Relaxed structures from a DFT study of Al on Hf's site near the interface of amorphous HfO2 on amorphous Al2O3

They can include metastable forms and reference structures, such as a clean host or a free molecule. Learned potentials proposed many of the starting structures, and made any amorphous part.

A periodic cell (Al53Hf39O158, charge +1), relaxed in r2SCAN:
250
Lattice="11 0 0 0 11 0 0 0 23.3476" pbc="T T T"
Al 1.514 2.104 0.072
Al 7.779 5.703 0.127
Hf 0.093 6.607 0.141
O 2.319 0.583 0.499
Hf 4.819 2.323 0.46
O 3.896 5.604 0.502
Hf 1.35 9.809 0.547
O 9.829 3.032 0.709
O 6.893 7.18 0.713
Hf 8.247 1.799 0.847
Hf 4.57 10.103 1.027
Hf 7.975 8.847 1.148
O 9.691 7.746 1.286
O 1.348 7.85 1.355
O 4.382 7.928 1.407
O 8.502 10.909 1.464
O 1.072 2.294 1.842
O 7.628 5.038 1.784
Hf 5.412 5.861 1.903
O 4.44 1.108 2.011
O 5.14 3.78 1.966
O 6.245 9.765 1.981
Al 10.783 3.503 2.232
O 10.73 5.407 2.326
O 2.996 9.989 2.298
O 0.436 10.105 2.33
O 7.061 1.762 2.6
Hf 2.355 0.941 2.779
Hf 2.895 8.009 3.013
Hf 10.716 8.316 3.018
O 0.872 4.71 3.07
O 3.767 6.221 3.219
O 8.427 9.05 3.2
Hf 7.389 10.906 3.417
O 9.47 3.35 3.5
Hf 8.456 5.191 3.607
O 6.487 6.465 3.612
Hf 5.359 2.707 3.717
O 1.268 7.234 3.861
O 3.524 1.919 4.128
O 9.429 6.967 4.133
O 8.998 0.531 4.499
O 1.311 0.894 4.467
O 7.062 3.937 4.452
O 4.474 4.306 4.596
Hf 2.521 5.304 4.653
Hf 7.473 7.952 4.747
O 3.43 8.792 4.701
O 10.771 9.116 4.928
O 6.471 9.792 4.896
O 6.478 1.523 5.125
Hf 8.432 2.442 5.11
O 1.871 3.563 5.44
Hf 10.808 0.043 5.452
Hf 5.67 5.608 5.636
O 7.748 6.026 5.697
O 9.953 4.97 5.975
Hf 10.488 7.21 6.02
O 5.805 7.626 5.975
O 4.19 0.307 6.081
Hf 2.642 1.663 6.105
O 1.204 6.021 6.099
Hf 4.672 9.314 6.077
O 10.293 2.065 6.186
O 8.634 8.52 6.249
O 3.677 6.063 6.259
O 1.433 0.019 6.816
O 4.369 2.856 7.004
O 8.061 3.136 6.957
Hf 0.575 4.105 6.952
Hf 5.661 1.259 7.201
O 0.89 8.236 7.277
O 9.904 10.601 7.37
O 7.742 0.801 7.455
O 6.23 5.04 7.496
Hf 8.404 5.077 7.46
Hf 7.905 9.814 7.526
Hf 2.447 6.979 7.696
O 5.865 10.149 7.735
O 1.622 2.452 7.776
O 9.66 6.809 7.824
O 3.653 8.709 7.818
Hf 9.425 1.771 8.086
O 10.06 3.804 8.386
O 1.531 5.254 8.361
Hf 0.643 9.96 8.363
O 3.857 0.799 8.658
Hf 4.916 4.021 8.684
O 6.023 2.328 8.953
O 0 0.827 9.346
O 4.121 5.903 9.273
O 8.368 9.21 9.308
Hf 4.27 9.925 9.422
O 8.35 5.46 9.51
Hf 2.212 1.675 9.605
O 3.19 3.512 9.675
O 2.119 10.346 9.747
O 2.128 7.284 9.845
Hf 9.427 7.307 9.822
O 10.96 8.698 9.891
O 8.862 2.169 9.982
O 5.794 8.448 9.994
Hf 2.16 5.224 10.271
O 0.783 3.759 10.528
Hf 9.573 4.042 10.506
O 5.827 10.921 10.457
O 5.612 3.977 10.792
Hf 5.601 1.864 10.903
Hf 4.58 7.103 10.852
O 10.525 6.032 10.974
Hf 7.259 9.59 11.042
O 3.707 1.498 11.237
O 3.613 8.893 11.186
Hf 10.196 0.84 11.296
Hf 1.5 8.874 11.33
O 8.382 7.849 11.456
O 1.284 1.44 11.578
O 8.245 0.266 11.747
O 8.249 4.415 12.033
O 3.204 5.967 11.967
O 6.16 6.474 12.01
O 10.165 2.699 12.101
Al 6.519 4.727 12.063
O 10.986 10.105 12.09
Al 0.875 3.17 12.214
Al 2.741 1.2 12.728
O 6.474 2.073 12.707
Al 10.744 6.262 12.743
O 1.108 7.443 12.798
Al 7.503 7.316 12.956
O 6.854 9.079 12.974
O 0.66 4.775 13.068
O 2.132 10.448 13.212
Al 8.125 1.31 13.327
O 2.246 2.904 13.351
O 9.072 6.319 13.536
O 4.258 0.629 13.633
Al 2.743 6.606 13.604
O 9.838 0.721 13.657
O 6.583 4.569 13.85
Al 0.348 10.654 13.869
Al 8.375 4.521 13.968
O 3.54 8.19 13.982
Al 5.631 1.524 14.205
O 8.635 2.787 14.289
Al 3.582 10.012 14.267
O 7.028 0.449 14.519
O 4.375 5.852 14.456
Al 1.533 4.088 14.665
O 6.756 7.294 14.714
Al 6.837 9.681 14.655
O 0.877 1.19 14.882
Al 10.231 2.103 14.902
Al 4.895 7.519 15.002
Al 5.377 4.589 15.118
O 1.952 5.843 15.054
O 10.829 9.619 15.206
O 10.837 3.803 15.308
O 5.181 9.483 15.29
O 5.22 2.778 15.398
O 8.235 9.158 15.608
O 8.427 5.183 15.776
O 3.08 10.818 15.786
Al 8.21 7.281 15.866
O 2.401 3.201 15.99
Al 2.191 1.35 16.051
O 9.986 7.058 16.186
O 9.664 1.196 16.312
Al 9.329 10.398 16.349
Al 10.254 5.164 16.415
Al 0.056 8.437 16.5
O 4.297 7.327 16.667
Al 2.295 6.26 16.796
O 5.857 4.86 16.862
Al 4.333 10.314 17.025
Al 5.512 2.392 17.177
O 1.627 7.919 17.163
Al 7.648 4.613 17.302
O 0.744 5.478 17.326
O 5.311 0.717 17.365
O 7.261 2.818 17.36
O 7.34 7.161 17.448
Al 8.544 1.642 17.565
O 10.368 9.695 17.636
O 8.024 10.968 17.592
O 2.482 1.574 17.766
Al 2.519 3.411 17.79
Al 5.604 7.62 17.798
O 9.595 4.319 17.901
O 3.206 5.174 17.89
O 5.509 9.333 18.046
O 2.941 10.111 18.228
O 4.425 3.17 18.444
Al 4.921 4.973 18.438
Al 2.098 8.691 18.687
Al 6.871 10.267 18.681
O 1.157 3.553 18.975
Al 0.148 5.059 19.003
O 7.624 5.099 19.033
O 9.18 2.033 19.139
O 5.325 6.572 19.162
Al 8.028 6.946 19.189
Al 2.689 0.565 19.278
O 9.769 6.758 19.274
Al 10.695 10.384 19.256
O 7.685 8.853 19.457
O 0.858 0.647 19.606
Al 8.842 3.828 19.575
O 0.653 8.968 19.689
O 1.157 6.257 19.938
O 3.081 8.009 19.956
O 6.736 0.481 20.07
Al 0.986 2.329 20.247
O 2.749 2.07 20.335
O 5.42 4.438 20.292
Al 10.938 7.484 20.315
Al 3.999 3.271 20.426
O 9.403 10.733 20.383
Al 8.312 1.278 20.538
O 3.816 10.748 20.54
O 10.264 4.247 20.571
Al 2.709 6.425 20.754
O 7.876 3.031 20.864
O 7.342 6.962 20.943
Al 5.799 6.094 20.962
O 3.06 4.683 21.122
Al 4.022 9.011 21.107
Al 5.347 0.36 21.248
Al 7.258 8.697 21.156
O 5.713 9.448 21.444
O 5.087 2.296 21.496
Al 6.446 3.519 21.654
O 4.477 7.093 21.672
O 0.487 2.418 21.988
O 10.691 7.749 21.997
Al 9.449 10.505 22.124
O 8.556 1.014 22.331
Al 10.407 3.917 22.397
O 6.452 5.112 22.444
O 2.104 6.642 22.477
O 8.264 9.254 22.5
O 3.259 9.117 22.832
O 10.99 10.498 22.797
Al 2.618 4.793 22.88
O 9.419 5.404 22.94
O 5.287 0.412 23.048
O 0.855 4.647 23.24
O 6.737 2.76 23.33
O 3.009 3.083 23.3
Al 3.614 7.296 23.25

A periodic cell (Al53Hf39O158, charge +1), relaxed in r2SCAN:
250
Lattice="11 0 0 0 11 0 0 0 23.3476" pbc="T T T"
Al 1.448 2.239 0.107
Hf 10.953 6.549 0.266
Hf 4.785 2.319 0.454
O 2.165 0.676 0.569
O 9.786 2.95 0.594
O 3.846 5.634 0.597
O 6.787 7.186 0.616
Hf 1.283 9.851 0.572
Hf 8.19 1.764 0.783
Hf 7.839 8.861 1.116
Hf 4.489 10.122 1.109
O 9.539 7.798 1.276
O 8.424 10.889 1.418
O 1.162 7.922 1.491
O 4.294 7.956 1.471
O 7.51 5.004 1.611
O 1.1 2.559 1.911
Hf 5.468 5.84 1.918
O 4.381 1.096 2.003
O 5.108 3.765 1.981
O 6.173 9.773 2.048
Al 10.644 3.599 2.057
O 10.327 5.332 2.078
O 0.285 10.301 2.268
O 2.885 9.986 2.376
O 7.03 1.759 2.554
Hf 2.321 1.027 2.78
Hf 10.528 8.563 2.954
Hf 2.896 7.889 3.052
O 8.426 9.122 3.191
Hf 8.582 5.274 3.304
O 4.087 6.25 3.418
Hf 7.396 10.945 3.45
O 9.551 3.352 3.459
O 1.626 6.254 3.507
O 6.736 6.51 3.515
Hf 5.422 2.688 3.708
O 3.555 1.964 4.119
O 9.443 7.018 4.11
O 0.988 7.455 4.066
O 7.206 4.015 4.362
O 9.026 0.592 4.475
O 1.341 0.937 4.484
O 4.693 4.237 4.737
Hf 7.554 7.963 4.756
O 3.398 8.639 4.763
Hf 2.894 5.235 4.918
O 10.783 9.211 4.899
O 6.514 9.815 4.923
O 6.542 1.562 5.111
Hf 8.498 2.539 5.068
Hf 10.827 0.122 5.471
O 1.932 3.571 5.451
Hf 5.9 5.592 5.694
O 7.858 6.112 5.819
O 5.829 7.611 5.884
O 4.229 0.296 6.04
O 10.116 5.074 6.018
Hf 10.585 7.226 5.995
Hf 2.686 1.659 6.118
O 1.411 6.081 6.14
Hf 4.706 9.307 6.056
O 10.351 2.119 6.181
O 8.717 8.572 6.256
O 3.897 5.928 6.522
O 1.467 0.043 6.821
O 8.154 3.196 6.927
O 4.384 2.844 7.011
Hf 0.663 4.149 6.982
Hf 5.684 1.257 7.216
O 0.958 8.273 7.285
O 9.935 10.666 7.379
O 7.759 0.842 7.488
Hf 8.527 5.126 7.502
Hf 7.952 9.85 7.525
O 6.354 5.029 7.565
O 5.902 10.143 7.709
O 1.673 2.47 7.785
O 9.755 6.862 7.85
Hf 2.518 7.005 7.773
O 3.722 8.719 7.818
Hf 9.456 1.817 8.075
O 10.128 3.835 8.401
O 1.553 5.288 8.418
Hf 0.669 9.981 8.367
O 3.891 0.804 8.636
Hf 4.931 4.058 8.66
O 6.037 2.36 8.936
O 4.148 5.921 9.322
O 8.403 9.228 9.306
O 0.037 0.861 9.352
Hf 4.303 9.944 9.429
O 8.417 5.496 9.537
Hf 2.229 1.685 9.614
O 3.226 3.519 9.696
O 2.152 10.366 9.741
Hf 9.485 7.338 9.833
O 2.184 7.313 9.885
O 0.009 8.726 9.904
O 8.899 2.203 9.977
O 5.812 8.465 10.004
Hf 2.194 5.223 10.314
O 5.868 10.948 10.422
O 0.821 3.749 10.542
Hf 9.614 4.064 10.523
O 5.638 3.991 10.779
Hf 5.605 1.889 10.883
Hf 4.588 7.138 10.886
O 10.58 6.044 10.984
Hf 7.283 9.601 11.036
O 3.721 1.478 11.236
O 3.644 8.942 11.211
Hf 10.207 0.86 11.293
Hf 1.528 8.909 11.363
O 8.418 7.873 11.464
O 1.299 1.438 11.588
O 8.256 0.286 11.732
O 8.265 4.42 12.033
Al 6.537 4.745 12.049
O 3.223 5.976 11.992
O 6.184 6.491 12.007
O 10.187 2.711 12.119
O 10.983 10.119 12.09
Al 0.898 3.166 12.227
Al 2.748 1.192 12.731
O 6.463 2.062 12.696
Al 10.762 6.271 12.754
O 1.12 7.458 12.813
Al 7.525 7.331 12.953
O 6.863 9.091 12.967
O 0.689 4.782 13.07
O 2.127 10.433 13.205
Al 8.114 1.307 13.32
O 2.264 2.899 13.361
O 9.085 6.32 13.534
O 4.244 0.619 13.649
Al 2.739 6.601 13.621
O 9.821 0.719 13.656
O 6.577 4.57 13.833
Al 0.332 10.653 13.868
Al 8.37 4.522 13.962
O 3.536 8.185 13.978
Al 5.622 1.52 14.196
O 8.618 2.786 14.283
Al 3.574 10 14.27
O 7.018 0.447 14.515
O 4.365 5.851 14.455
Al 1.529 4.083 14.673
O 6.75 7.295 14.704
Al 6.824 9.681 14.651
O 0.859 1.186 14.871
Al 10.212 2.1 14.895
Al 4.889 7.517 15.002
Al 5.368 4.585 15.101
O 1.94 5.84 15.069
O 10.814 9.613 15.202
O 10.822 3.804 15.299
O 5.169 9.474 15.284
O 5.205 2.779 15.376
O 8.218 9.152 15.606
O 8.401 5.183 15.765
O 3.039 10.785 15.788
Al 8.186 7.279 15.87
Al 2.165 1.331 16.047
O 2.383 3.183 15.991
O 9.96 7.055 16.186
O 9.636 1.186 16.302
Al 9.31 10.389 16.343
Al 10.225 5.16 16.409
Al 0.035 8.43 16.497
O 4.274 7.326 16.661
O 5.829 4.86 16.85
Al 2.261 6.257 16.809
Al 4.285 10.299 17.036
Al 5.472 2.381 17.155
O 1.596 7.912 17.181
O 5.266 0.708 17.332
O 7.222 2.806 17.346
Al 7.615 4.604 17.288
O 0.702 5.485 17.333
O 7.308 7.151 17.448
Al 8.501 1.625 17.544
O 10.345 9.685 17.631
O 7.99 10.948 17.588
O 2.429 1.547 17.763
Al 2.5 3.388 17.787
Al 5.573 7.615 17.798
O 9.547 4.306 17.879
O 3.165 5.169 17.893
O 5.468 9.327 18.048
O 2.894 10.089 18.248
O 4.373 3.153 18.399
Al 4.878 4.959 18.419
Al 2.035 8.677 18.718
Al 6.839 10.244 18.681
O 1.127 3.548 18.956
Al 0.114 5.053 19.003
O 7.578 5.08 19.025
O 9.137 2.009 19.118
O 5.278 6.568 19.158
Al 7.98 6.916 19.198
Al 2.632 0.554 19.281
O 9.719 6.73 19.301
Al 10.652 10.36 19.256
Al 8.797 3.801 19.542
O 7.623 8.814 19.463
O 0.804 0.634 19.608
O 0.581 8.936 19.719
O 1.099 6.237 19.983
O 3.007 8.007 20.003
O 6.674 0.46 20.061
Al 0.93 2.326 20.23
O 5.345 4.416 20.239
O 2.695 2.073 20.316
O 9.335 10.699 20.349
Al 3.924 3.279 20.439
Al 10.867 7.452 20.377
Al 8.26 1.25 20.507
O 10.232 4.199 20.522
O 3.739 10.748 20.565
O 7.825 3.009 20.834
Al 2.632 6.435 20.82
Al 5.706 6.077 20.938
O 7.272 6.927 20.967
Al 3.944 9.021 21.139
O 3.02 4.701 21.172
Al 7.176 8.666 21.154
Al 5.284 0.344 21.25
O 5.644 9.437 21.431
O 5.022 2.278 21.481
Al 6.382 3.488 21.604
O 4.409 7.088 21.701
O 0.462 2.427 21.97
O 10.606 7.664 22.061
Al 9.398 10.46 22.088
O 8.506 0.972 22.289
Al 10.351 3.91 22.332
O 6.324 5.072 22.39
O 8.182 9.243 22.484
O 2.046 6.644 22.572
O 10.959 10.408 22.713
O 9.325 5.367 22.817
Al 2.582 4.828 22.933
O 3.203 9.133 22.883
O 5.2 0.385 23.06
O 6.685 2.732 23.283
O 2.999 3.115 23.305
O 0.8 4.601 23.269
Al 7.686 5.72 23.32
Al 3.583 7.306 23.29

A periodic cell (Al53Hf39O158, charge -1), relaxed in r2SCAN:
250
Lattice="11 0 0 0 11 0 0 0 23.3476" pbc="T T T"
Al 1.494 2.202 0.104
Hf 0.002 6.568 0.342
O 2.242 0.653 0.526
Hf 4.814 2.284 0.527
O 9.802 2.981 0.539
O 3.973 5.601 0.586
O 6.844 7.222 0.563
Hf 1.369 9.827 0.556
Hf 8.22 1.782 0.844
Hf 7.889 8.857 1.232
Hf 4.552 10.062 1.212
O 9.613 7.848 1.358
O 8.47 10.899 1.441
O 1.211 7.94 1.489
O 4.338 7.88 1.528
O 7.529 5.013 1.601
O 1.089 2.496 1.877
Al 10.69 3.625 1.995
O 5.117 3.754 2.019
Hf 5.531 5.872 1.976
O 4.381 1.06 2.053
O 10.357 5.362 2.071
O 6.217 9.764 2.219
O 0.426 10.401 2.27
O 2.915 9.934 2.362
O 6.974 1.715 2.533
Hf 2.277 0.933 2.778
Hf 10.661 8.665 3.02
O 2.162 5.737 3.123
Hf 2.848 7.692 3.142
O 9.511 3.326 3.3
Hf 8.646 5.332 3.303
O 8.503 9.206 3.27
O 6.985 6.712 3.356
Hf 7.46 0.011 3.568
Hf 5.386 2.641 3.722
O 4.506 6.329 3.696
O 3.509 1.913 4.127
O 1.075 7.827 4.134
O 9.567 7.041 4.15
O 7.164 4.08 4.292
O 9.075 0.811 4.459
O 1.33 0.912 4.508
O 3.515 8.677 4.728
O 4.629 4.112 4.819
Hf 2.796 5.07 4.807
Hf 7.684 7.99 4.803
O 10.531 9.402 4.969
O 6.556 1.593 5.118
Hf 8.593 2.765 5.094
O 6.837 9.915 5.262
O 1.799 3.46 5.447
Hf 10.786 0.245 5.518
Hf 5.784 5.681 5.505
O 7.798 6.083 5.719
O 9.788 4.537 5.769
Hf 10.734 7.446 5.875
O 5.908 7.698 5.86
O 4.251 0.291 6.046
O 1.22 5.961 6.022
Hf 2.676 1.655 6.137
Hf 4.682 9.285 6.118
O 10.344 2.128 6.319
O 3.799 6.034 6.399
O 8.812 8.391 6.42
O 1.451 0.073 6.864
Hf 0.504 4.095 6.919
O 4.33 2.822 7.041
O 7.988 3.11 7.021
Hf 5.695 1.269 7.181
O 1.02 8.324 7.241
O 6.235 5.062 7.431
Hf 8.419 5.083 7.389
Hf 7.866 9.819 7.403
O 9.868 10.664 7.397
O 7.693 0.787 7.593
O 9.928 6.575 7.719
Hf 2.494 6.944 7.694
O 1.629 2.502 7.803
O 3.698 8.687 7.836
O 5.828 10.163 7.801
Hf 9.349 1.79 8.124
O 10.042 3.809 8.405
O 1.537 5.257 8.35
Hf 0.617 10.006 8.36
Hf 4.925 4.06 8.611
O 3.831 0.811 8.666
O 6 2.359 8.936
O 8.314 9.106 9.195
O 4.111 5.917 9.268
O 10.985 0.856 9.366
Hf 4.273 9.952 9.427
O 8.338 5.496 9.453
Hf 2.194 1.709 9.598
O 3.216 3.519 9.69
Hf 9.44 7.283 9.675
O 2.096 10.349 9.748
O 10.957 8.691 9.838
O 2.157 7.29 9.866
O 8.841 2.194 10.027
O 5.768 8.453 10.013
Hf 2.16 5.207 10.245
O 0.787 3.747 10.523
Hf 9.566 4.073 10.484
O 5.825 10.932 10.48
O 5.611 3.998 10.771
Hf 5.56 1.889 10.867
O 10.519 6.035 10.93
Hf 4.531 7.122 10.852
Hf 7.284 9.56 10.963
O 3.593 8.918 11.209
Hf 10.186 0.863 11.297
O 3.683 1.494 11.256
Hf 1.484 8.874 11.298
O 8.408 7.822 11.381
O 1.262 1.446 11.596
O 8.253 0.243 11.716
O 8.232 4.443 12.009
Al 6.502 4.756 12.033
O 3.187 5.951 11.976
O 6.139 6.496 11.997
O 10.153 2.726 12.11
O 10.963 10.098 12.072
Al 0.86 3.181 12.215
Al 2.71 1.196 12.735
O 6.446 2.048 12.679
Al 10.724 6.27 12.699
O 1.088 7.443 12.789
Al 7.523 7.322 12.895
O 6.9 9.072 12.928
O 0.638 4.786 13.068
O 2.1 10.442 13.213
Al 8.092 1.289 13.291
O 2.217 2.905 13.365
O 9.063 6.327 13.516
O 9.812 0.715 13.644
Al 2.704 6.591 13.6
O 4.204 0.631 13.675
O 6.566 4.581 13.82
Al 8.355 4.518 13.935
Al 0.317 10.634 13.855
O 3.499 8.173 13.986
Al 5.61 1.508 14.183
O 8.6 2.778 14.263
Al 3.541 9.992 14.265
O 7.005 0.424 14.488
O 4.349 5.849 14.459
Al 6.825 9.65 14.615
Al 1.506 4.065 14.673
O 6.741 7.308 14.691
O 0.837 1.167 14.886
Al 10.191 2.087 14.889
Al 4.874 7.517 14.991
Al 5.37 4.595 15.095
O 1.922 5.822 15.068
O 10.804 9.604 15.208
O 5.214 2.792 15.348
O 10.807 3.786 15.308
O 5.162 9.468 15.251
O 8.211 9.149 15.606
O 8.396 5.18 15.754
O 3.006 10.732 15.802
Al 8.184 7.271 15.855
O 2.366 3.156 15.996
Al 2.153 1.296 16.055
O 9.959 7.051 16.189
O 9.601 1.175 16.294
Al 10.213 5.146 16.413
Al 9.299 10.378 16.356
Al 0.034 8.428 16.509
O 4.298 7.353 16.664
O 5.841 4.874 16.841
Al 2.23 6.231 16.811
Al 4.304 10.262 17.017
Al 5.471 2.369 17.118
O 5.241 0.702 17.237
O 1.596 7.897 17.192
O 7.217 2.794 17.343
Al 7.62 4.593 17.289
O 0.681 5.476 17.351
O 7.34 7.152 17.459
Al 8.491 1.61 17.561
O 10.349 9.688 17.645
O 7.991 10.931 17.617
O 2.426 1.513 17.77
Al 2.525 3.355 17.792
Al 5.601 7.604 17.8
O 9.528 4.279 17.869
O 3.162 5.161 17.878
O 5.518 9.325 18.053
O 4.382 3.143 18.338
O 2.935 10.054 18.267
Al 4.873 4.937 18.413
Al 2.058 8.651 18.737
Al 6.89 10.198 18.744
O 1.141 3.535 18.96
Al 0.128 5.047 19.033
O 7.587 5.07 19.031
O 9.148 1.987 19.128
O 5.292 6.546 19.15
Al 8.015 6.903 19.213
Al 2.668 0.525 19.293
O 9.757 6.699 19.326
Al 10.664 10.344 19.288
Al 8.8 3.783 19.548
O 7.693 8.795 19.511
O 0.835 0.607 19.629
O 0.592 8.91 19.719
O 1.13 6.216 20.02
O 3.015 7.992 20.038
O 6.697 0.443 20.087
Al 0.963 2.308 20.234
O 5.328 4.387 20.233
O 2.73 2.06 20.299
Al 10.896 7.433 20.418
O 9.366 10.694 20.402
Al 8.284 1.235 20.543
Al 3.927 3.273 20.53
O 10.235 4.19 20.523
O 3.767 10.728 20.594
O 7.822 2.986 20.824
Al 5.74 6.046 20.929
Al 2.658 6.42 20.88
O 7.302 6.907 20.959
O 3.021 4.68 21.23
Al 7.233 8.637 21.219
Al 3.986 8.992 21.166
Al 5.314 0.312 21.306
O 5.689 9.411 21.412
O 5.039 2.249 21.522
Al 6.405 3.45 21.646
O 4.445 7.058 21.696
O 0.517 2.446 21.964
O 10.672 7.668 22.099
Al 9.421 10.467 22.162
O 8.527 0.983 22.326
Al 10.385 3.933 22.348
O 6.385 5.054 22.355
O 2.107 6.628 22.634
O 8.216 9.24 22.552
O 0.004 10.41 22.736
O 9.365 5.402 22.817
O 3.287 9.096 22.909
Al 2.628 4.818 23.018
O 5.247 0.331 23.118
O 6.705 2.713 23.308
O 3.039 3.096 23.333
O 0.831 4.603 23.316
Al 7.716 5.731 23.318
Al 3.666 7.275 23.326
